Calculated properties

Within DD-PBE0 on HSE06 geometries, an oxygen interstitial defect in wurtzite GaN (charge -1, spin 1/2, about Cs symmetry, nucleus: Ga with 4 N at 1.94 to 2.01 Å and 1 O at 2.11 Å, 1.94 Å from the atom with the most spin, mean of 2 alike) (remark: this charge is never the stable one) is found to have a ⁶⁹Ga quadrupole coupling constant of -21.0 MHz and an integrated spin magnetization in the atom's Voronoi volume of -0.006 electrons.
Within PBEsol on HSE06 geometries, the vacancy–vacancy complex (V_{Ga}–V_{O}) in monoclinic Ga2O3 (charge 0, spin 1/2, on the Ga site with 4 O at a mean 1.84 Å and the O site with 3 Ga at a mean 1.91 Å, about Cs symmetry, nucleus: Ga with 4 O at 1.82 to 1.87 Å, 4.29 Å from the atom with the most spin) is found to have a ⁶⁹Ga quadrupole coupling constant of 15.3 MHz and an integrated spin magnetization in the atom's Voronoi volume of 0.000 electrons.
Sb on Ga's site in InGaZnO4 (P2/m) (Ga and Zn ordered in rows, charge +1, spin 1/2, about Cs symmetry, nucleus: Ga with 4 O at 1.87 to 1.91 Å, 3.28 Å from the atom with the most spin) was studied in r²SCAN on HSE06 geometries (remark: this charge is never the stable one), where its ⁶⁹Ga quadrupole coupling constant equals -11.3 MHz and its integrated spin magnetization in the atom's Voronoi volume equals 0.005 electrons.